Compound; Symmetry; System; Theory; Result
Be2SnSiAs4; I-4, No. 82; -; r²SCAN; average volume per atom 20.6 A^3/atom
calcium silicide (Ca5Si3); I4/mcm, No. 140; -; r²SCAN; mean formation energy of a set of vacancies 1.34 eV
Ti3Ni4Si4; Immm; (001) surface, no spin; r²SCAN; E_surf 2.24 J/m²
manganese molybdenum oxide (Mn2Mo3O8); P6_3mc, No. 186; neutral molybdenum vacancy (VMo); r²SCAN; change in total supercell magnetisation on introducing a vacancy 2 μB
beta-GaS; P63/mmc; -; r²SCAN+rVV10 for the defects, against the other code's G0W0 band edges; "p-type pinning level above the G0W0 valence band edge 0.13 eV; E_CBM(G0W0) − E_F at the n-type doping limit -0.47 eV"
intermetallic LaNiZn4; P-6m2, No. 187; -; r²SCAN; "density 7.49 g/cm³; E_compound − E_competing phases 13 meV atom⁻¹; E_coh 2.75 eV/atom; density of states at the Fermi energy 0.54 per eV per atom"
rubidium scandium sulfide (RbSc3S4); P6_3/mmc, No. 194; -; r²SCAN; "shear modulus of elasticity 40 GPa; elastic modulus 102 GPa"
CoHPO3·H2O; Pca2_1, No. 29; -; r²SCAN+rVV10; "shear modulus of elasticity 27 GPa; elastic modulus 69 GPa"
lithium indium oxide; I4_1/amd, No. 141; -; r²SCAN+rVV10; "shear modulus of elasticity 66 GPa; elastic modulus 165 GPa"
Rh; Fm-3m; neutral Rh vacancy; r²SCAN; change in total supercell magnetisation on introducing a vacancy 0.00 μB
CoPd2Pt2; I4/mmm; -; r²SCAN; enthalpy of formation -0.11 eV/atom
lanthanum niobium oxide (LaNb2O6); P-1, No. 2; -; r²SCAN; bulk modulus K 118 GPa